Relaxed structures from a DFT study of these cases:
- the reaction Hf* + DME(g) → Hf(DME)* (DME = 1,2-dimethoxyethane) at a top Hf atom (originally bonded to 6 F; already out on the surface, 6.3 Å from its lattice site) on fluorinated monoclinic HfO2(-111), with 18.3 F per nm²
- the reaction Hf(DME)* + 4 F* → Hf vacancy + HfF4(DME)(g) (DME = 1,2-dimethoxyethane) at a top Hf atom (originally bonded to 6 F; already out on the surface, 6.3 Å from its lattice site) on fluorinated monoclinic HfO2(-111), with 18.3 F per nm²
- the reaction Hf* + 4 F* → Hf vacancy + HfF4(g) at a top Hf atom (originally bonded to 6 F; already out on the surface, 6.3 Å from its lattice site) on fluorinated monoclinic HfO2(-111), with 18.3 F per nm²
- the reaction Hf* + 4 F* + DME(g) → Hf vacancy + HfF4(DME)(g) (DME = 1,2-dimethoxyethane) at a top Hf atom (originally bonded to 6 F; already out on the surface, 6.3 Å from its lattice site) on fluorinated monoclinic HfO2(-111), with 18.3 F per nm²
- a top Hf atom (originally bonded to 6 F; already out on the surface, 6.3 Å from its lattice site) carrying 1 DME (DME = 1,2-dimethoxyethane) on fluorinated monoclinic HfO2(-111), with 18.3 F per nm²

They can include metastable forms and reference structures, such as a clean host or a free molecule. Learned potentials proposed many of the starting structures, and made any amorphous part.

A slab (C4F48H10Hf36O50), relaxed in r2SCAN+rVV10 with the first 48 atoms held:
148
Lattice="11.8704 0 0 -4.9449 11.0328 0 0 0 30" pbc="T T F"
F 9.338 1.95 6.002
F 3.736 5.632 6
F -1.868 9.308 6
F 6.496 1.331 6.55
F 0.893 5.012 6.549
F 7.156 8.689 6.55
F 2.478 2.904 6.79
F 8.741 6.584 6.793
F 3.136 10.257 6.793
F -0.059 2.375 6.91
F 6.208 6.051 6.912
F 0.603 9.726 6.913
F 7.902 3.656 7.112
F 2.297 7.333 7.113
F -3.308 11.009 7.113
F 10.588 0.273 7.436
F 4.982 3.952 7.436
F -0.624 7.63 7.437
O 4.238 0.622 7.831
Hf 9.644 2.478 7.787
O -1.368 4.301 7.831
Hf 4.039 6.155 7.787
O 4.898 7.978 7.832
Hf -1.566 9.832 7.787
Hf 6.326 0.195 8.047
Hf 0.721 3.875 8.045
Hf 6.986 7.552 8.046
Hf 3.796 2.488 8.232
Hf -1.809 6.166 8.234
Hf 4.457 9.844 8.233
F 8.348 0.873 8.5
F 2.743 4.551 8.499
F -2.862 8.229 8.502
Hf 0.484 0.349 8.714
Hf 6.749 4.027 8.713
Hf 1.143 7.705 8.713
F 1.806 2.053 8.871
O 5.873 2.157 8.941
F 8.072 5.729 8.873
O 0.267 5.835 8.941
F 2.467 9.407 8.875
O 6.533 9.512 8.942
O -0.677 2.062 9.205
O 5.588 5.74 9.205
O -0.017 9.419 9.206
O 8.494 3.226 9.455
O 2.889 6.904 9.455
O -2.716 10.583 9.456
O 3.803 2.912 10.181
O -1.793 6.582 10.17
O 4.475 10.292 10.166
O 6.608 0.187 10.494
O 1.009 3.877 10.505
O 7.249 7.556 10.484
O 0.21 0.266 10.808
O 6.479 3.942 10.814
O 0.884 7.617 10.82
Hf 5.486 1.982 11.111
Hf -0.114 5.655 11.1
Hf 6.152 9.339 11.109
O 4.201 0.422 11.238
Hf -0.263 2.308 11.256
O -1.379 4.084 11.29
Hf 5.978 5.988 11.282
O 4.852 7.776 11.263
Hf 0.365 9.685 11.307
Hf 8.543 3.496 11.516
Hf 2.932 7.149 11.483
O -1.569 9.045 11.548
Hf -2.68 10.853 11.522
O 9.669 1.692 11.605
O 4.016 5.366 11.56
Hf 8.384 0.115 11.727
Hf -2.858 7.486 11.72
Hf 2.784 3.747 11.783
O 1.747 1.85 12.05
O 8.026 5.544 11.985
O 2.443 9.204 12.024
O 7.242 1.901 12.285
O 1.63 5.594 12.339
O -3.972 9.276 12.305
O -1.174 6.528 12.635
O 5.077 10.166 12.645
O 4.483 2.85 12.684
F -0.185 2.621 13.336
O 5.985 6.294 13.326
O 0.453 10.052 13.36
O 8.717 3.668 13.599
O -2.282 10.976 13.593
O 3.186 7.312 13.671
O -3.223 7.338 13.84
O 8.038 0.025 13.941
O 2.4 3.687 13.924
Hf 7.695 5.382 14.089
F 0.738 7.505 14.091
Hf 2.137 9.171 14.086
O 0.177 0.078 14.27
Hf 1.445 1.657 14.261
Hf 7.688 2.113 14.455
O 6.446 3.79 14.521
F -0.006 5.172 14.502
Hf 2.002 5.649 14.477
F 6.217 8.73 14.474
F 5.663 1.343 14.647
Hf -1.277 6.879 14.618
Hf -3.528 9.368 14.567
Hf 5.188 10.743 14.661
F 9.752 1.665 14.8
Hf 4.504 3.399 14.752
O -1.483 8.838 14.949
O 3.98 5.322 15.047
Hf 4.941 7.083 14.965
Hf -0.701 10.711 15.105
F 3.35 1.715 15.18
F 3.934 9.069 15.235
F 9.308 5.519 15.445
F 6.696 6.181 15.701
F 1.148 9.729 15.743
F 0.809 2.348 15.912
F -2.776 10.808 15.91
F 2.209 7.239 16.033
F 7.953 8.538 16.244
F 7.685 1.954 16.35
F 1.621 4.961 16.407
F -0.336 6.772 16.457
F 5.499 10.551 16.538
F 4.72 3.225 16.657
F 4.501 0.132 16.931
F 4.872 7.337 16.862
Hf 1.207 6.493 17.858
H 2.852 3.168 18.019
H 4.374 5.194 17.998
H 2.405 9.356 18.161
H 4.178 9.097 18.252
F 0.518 8.156 18.472
H 1.207 3.466 18.664
O 2.99 7.471 18.734
C 3.216 8.906 18.723
C 2.27 3.588 18.838
F -0.044 5.438 18.81
O 2.525 5.019 18.926
C 3.933 5.329 18.987
H 4.98 7.181 19.234
C 4.005 6.75 19.461
H 4.417 4.651 19.693
H 2.562 3.141 19.788
H 3.192 9.267 19.752
H 3.781 6.843 20.528

A slab (C4F48H10Hf36O50), relaxed in r2SCAN+rVV10 with the first 48 atoms held:
148
Lattice="11.8704 0 0 -4.9449 11.0328 0 0 0 30" pbc="T T F"
F 9.338 1.95 6.002
F 3.736 5.632 6
F -1.868 9.308 6
F 6.496 1.331 6.55
F 0.893 5.012 6.549
F 7.156 8.689 6.55
F 2.478 2.904 6.79
F 8.741 6.584 6.793
F 3.136 10.257 6.793
F -0.059 2.375 6.91
F 6.208 6.051 6.912
F 0.603 9.726 6.913
F 7.902 3.656 7.112
F 2.297 7.333 7.113
F -3.308 11.009 7.113
F 10.588 0.273 7.436
F 4.982 3.952 7.436
F -0.624 7.63 7.437
O 4.238 0.622 7.831
Hf 9.644 2.478 7.787
O -1.368 4.301 7.831
Hf 4.039 6.155 7.787
O 4.898 7.978 7.832
Hf -1.566 9.832 7.787
Hf 6.326 0.195 8.047
Hf 0.721 3.875 8.045
Hf 6.986 7.552 8.046
Hf 3.796 2.488 8.232
Hf -1.809 6.166 8.234
Hf 4.457 9.844 8.233
F 8.348 0.873 8.5
F 2.743 4.551 8.499
F -2.862 8.229 8.502
Hf 0.484 0.349 8.714
Hf 6.749 4.027 8.713
Hf 1.143 7.705 8.713
F 1.806 2.053 8.871
O 5.873 2.157 8.941
F 8.072 5.729 8.873
O 0.267 5.835 8.941
F 2.467 9.407 8.875
O 6.533 9.512 8.942
O -0.677 2.062 9.205
O 5.588 5.74 9.205
O -0.017 9.419 9.206
O 8.494 3.226 9.455
O 2.889 6.904 9.455
O -2.716 10.583 9.456
O 3.786 2.895 10.177
O -1.815 6.575 10.175
O 4.481 10.277 10.174
O 6.599 0.198 10.466
O 0.964 3.81 10.466
O 7.286 7.557 10.507
O 0.225 0.261 10.81
O 6.487 3.932 10.806
O 0.854 7.637 10.807
Hf 5.496 1.967 11.047
Hf -0.1 5.642 11.083
Hf 6.165 9.316 11.099
O 4.891 7.765 11.239
O 4.2 0.431 11.276
Hf -0.298 2.29 11.251
O -1.387 4.07 11.342
Hf 5.965 5.982 11.299
Hf 0.365 9.67 11.314
Hf 8.529 3.496 11.528
O 4.036 5.347 11.508
Hf 2.914 7.13 11.507
Hf -2.671 10.835 11.52
O 9.625 1.689 11.577
O -1.582 9.044 11.569
Hf 8.358 0.1 11.719
Hf 2.72 3.832 11.755
Hf -2.858 7.463 11.753
O 7.997 5.534 12.046
O 2.415 9.222 11.982
O 1.733 1.839 12.105
O 1.655 5.588 12.117
O 7.205 1.89 12.302
O -3.968 9.284 12.363
O 4.515 2.921 12.615
O -1.179 6.503 12.63
O 5.137 10.224 12.641
F -0.28 2.428 13.362
O 5.875 6.104 13.391
O 0.447 10.022 13.373
O 3.423 7.475 13.529
O 8.681 3.623 13.639
O -2.259 11.003 13.652
O 2.423 3.65 13.883
O -3.231 7.294 13.885
O 3.106 11.023 13.895
F 0.794 7.488 14.005
Hf 2.157 9.056 14.066
Hf 1.462 1.653 14.201
Hf 7.663 5.366 14.159
F 0.088 4.976 14.27
O 0.213 0.05 14.448
F 6.106 8.62 14.432
Hf 7.701 2.039 14.456
Hf 4.521 3.26 14.517
F 5.589 1.318 14.561
Hf -1.122 6.769 14.591
Hf -3.514 9.298 14.606
Hf 5.181 10.598 14.621
O 6.447 3.701 14.702
F 9.723 1.521 14.985
Hf 4.728 6.894 14.997
O -1.472 8.715 15.002
Hf -0.665 10.594 15.126
O 3.966 5.03 15.285
F 3.82 9.144 15.343
F 3.335 1.799 15.359
F 9.392 5.479 15.437
Hf 1.777 5.024 15.486
F 0.941 2.905 15.72
F 6.624 6.145 15.732
F 1.12 9.539 15.745
F 2.58 6.93 15.8
F -2.635 10.662 15.991
F 0.142 6.292 16.197
F 7.524 1.755 16.344
F 7.734 8.591 16.288
F 5.695 10.256 16.559
F 5.024 7.66 16.84
F 4.712 0.227 16.864
F 2.046 4.563 17.282
H 9.207 0.899 17.594
H 3.194 7.432 18.191
Hf 6.087 8.963 18.333
O 3.689 9.419 18.297
H 1.816 8.541 18.39
F 6.88 7.243 18.534
F -4.128 9.847 18.645
H 2.269 10.897 18.608
C 9.21 0.663 18.654
C 2.842 8.326 18.695
O 10.528 0.21 18.977
C 3.266 10.619 18.969
H 8.974 1.575 19.206
H 2.901 8.193 19.777
H 3.223 10.418 20.044
F 5.478 8.799 20.144
C 10.979 0.617 20.276
H 11.008 1.707 20.314
H 0.108 0.211 20.393
H 10.325 0.22 21.056

A slab (C4F48H10Hf36O50), relaxed in r2SCAN+rVV10 with the first 48 atoms held:
148
Lattice="11.8704 0 0 -4.9449 11.0328 0 0 0 30" pbc="T T F"
F 9.338 1.95 6.002
F 3.736 5.632 6
F -1.868 9.308 6
F 6.496 1.331 6.55
F 0.893 5.012 6.549
F 7.156 8.689 6.55
F 2.478 2.904 6.79
F 8.741 6.584 6.793
F 3.136 10.257 6.793
F -0.059 2.375 6.91
F 6.208 6.051 6.912
F 0.603 9.726 6.913
F 7.902 3.656 7.112
F 2.297 7.333 7.113
F -3.308 11.009 7.113
F 10.588 0.273 7.436
F 4.982 3.952 7.436
F -0.624 7.63 7.437
O 4.238 0.622 7.831
Hf 9.644 2.478 7.787
O -1.368 4.301 7.831
Hf 4.039 6.155 7.787
O 4.898 7.978 7.832
Hf -1.566 9.832 7.787
Hf 6.326 0.195 8.047
Hf 0.721 3.875 8.045
Hf 6.986 7.552 8.046
Hf 3.796 2.488 8.232
Hf -1.809 6.166 8.234
Hf 4.457 9.844 8.233
F 8.348 0.873 8.5
F 2.743 4.551 8.499
F -2.862 8.229 8.502
Hf 0.484 0.349 8.714
Hf 6.749 4.027 8.713
Hf 1.143 7.705 8.713
F 1.806 2.053 8.871
O 5.873 2.157 8.941
F 8.072 5.729 8.873
O 0.267 5.835 8.941
F 2.467 9.407 8.875
O 6.533 9.512 8.942
O -0.677 2.062 9.205
O 5.588 5.74 9.205
O -0.017 9.419 9.206
O 8.494 3.226 9.455
O 2.889 6.904 9.455
O -2.716 10.583 9.456
O 3.789 2.903 10.179
O -1.807 6.569 10.176
O 4.482 10.283 10.166
O 6.596 0.201 10.461
O 0.974 3.841 10.472
O 7.274 7.551 10.494
O 0.213 0.255 10.809
O 6.482 3.936 10.808
O 0.865 7.623 10.812
Hf 5.49 1.973 11.053
Hf -0.098 5.649 11.096
Hf 6.163 9.316 11.093
O 4.877 7.767 11.237
O 4.208 0.431 11.278
Hf -0.281 2.29 11.259
O -1.38 4.076 11.348
Hf 5.965 5.984 11.295
Hf 0.361 9.668 11.308
Hf 8.535 3.499 11.526
O 4.026 5.345 11.52
Hf 2.92 7.126 11.506
Hf -2.677 10.851 11.523
O 9.634 1.692 11.589
O -1.578 9.045 11.551
Hf 8.357 0.111 11.703
Hf -2.855 7.465 11.74
Hf 2.705 3.807 11.763
O 8.01 5.533 12.031
O 2.424 9.221 11.976
O 1.745 1.847 12.055
O 1.646 5.583 12.222
O 7.2 1.899 12.291
O -3.957 9.268 12.329
O 4.487 2.921 12.642
O -1.158 6.543 12.637
O 5.102 10.202 12.626
F -0.253 2.445 13.348
O 5.922 6.187 13.368
O 0.444 9.969 13.372
O 8.655 3.631 13.636
O 3.38 7.443 13.556
O -2.232 10.988 13.631
O 8.035 0.009 13.879
O 2.347 3.641 13.918
O -3.234 7.294 13.875
Hf 7.649 5.369 14.147
F 0.874 7.394 14.059
Hf 2.182 9.1 14.059
Hf 1.457 1.63 14.272
F -0.015 4.953 14.297
O -4.725 11.027 14.274
F 6.148 8.64 14.392
F 5.577 1.314 14.546
Hf 7.666 2.05 14.452
Hf 4.471 3.304 14.538
Hf -1.182 6.779 14.611
Hf -3.515 9.305 14.563
Hf 5.212 10.668 14.585
O 6.413 3.714 14.7
F 9.71 1.564 14.941
Hf 1.837 5.442 15.038
Hf 4.812 7.009 14.999
O -1.476 8.728 15
O 3.997 5.161 15.092
Hf -0.673 10.602 15.112
F 3.9 9.183 15.293
F 3.344 1.815 15.376
F 9.347 5.491 15.456
F 6.625 6.149 15.737
F 1.144 9.57 15.73
F 0.656 2.221 15.88
F 2.719 7.1 15.909
F -2.687 10.707 15.936
F 0.151 6.452 16.138
F 7.531 1.743 16.339
F 7.752 8.596 16.266
F 5.808 10.323 16.488
F 1.862 4.454 16.621
F 5.124 7.761 16.846
F 4.667 0.194 16.87
H 9.492 1.075 17.532
H 3.267 7.684 18.211
Hf 6.266 9.058 18.284
O 3.875 9.638 18.285
F 6.971 7.304 18.534
H 1.961 8.866 18.459
C 9.525 0.853 18.596
F -3.907 9.862 18.577
H 7.494 0.15 18.669
C 2.985 8.596 18.724
O 10.831 0.345 18.879
C 3.55 10.86 18.971
H 9.352 1.784 19.142
H 3.08 8.465 19.804
H 3.565 10.665 20.049
F 5.666 8.965 20.104
C 11.334 0.747 20.162
H -0.468 1.836 20.189
H 0.451 0.306 20.255
H 10.689 0.378 20.962
